Calculated properties

Q: What does DFT-r2SCAN give for Yb2O2S in P-3m1 (at 6 GPa) (remark: 4f levels left out)?
A: The reciprocal of the direction-averaged inverse hole effective mass is 0.895 m₀.

Q: What does DFT-PBEsol give for scandium fluoride (ScF3) in P63/mmc (in the YF3 lattice)?
A: The reciprocal of the direction-averaged inverse hole effective mass is 2.536 m₀.

Task: estimate the DFT-PBEsol result for TiTeSe4O12 in P-1 (remark: doubtful).
Answer: reciprocal of the direction-averaged inverse hole effective mass 1.545 m₀

Task: estimate the rSCAN result for TiSi2O6 in C2.
Answer: reciprocal of the direction-averaged inverse hole effective mass 2.817 m₀